Calculated properties

At the r2SCAN meta-GGA level, Sc2TaNbRu4Si4 (space group Pm, #6) shows a mean Ta–neighbor distance (16 nearest neighbors) of 3.014 Å and a mean Nb–neighbor distance (16 nearest neighbors) of 3.020 Å.